BN, recoiling B atom, hexagonal BN structure, bonded to 3 N, 192-atom cell at 0 K, at r2SCAN+rVV10's lattice, kicked about 3° off [10-10], 59° from pointing at a bonded neighbour, on a line that passes 0.1 Å from the N atom 2.9 Å ahead, one trajectory after a recoil of 67.5 eV / HSE06 on r²SCAN geometries (remark: not checked against measurements) / energy stored in the relaxed damage: 9.43 eV
Se2W, recoiling W atom, 2H polytype (6 Se neighbours), 150-atom box at 0 K on the r2SCAN+rVV10 lattice, knock-on velocity parallel to [-1 0.5 0.5 0.29], 24° from head-on at a bonded neighbour, clearing the Se atom 2.3 Å ahead by 1.0 Å, single 35.7 eV knock-on run / HSE06 on r²SCAN geometries (remark: not checked against measurements) / energy stored in the relaxed damage: 14.94 eV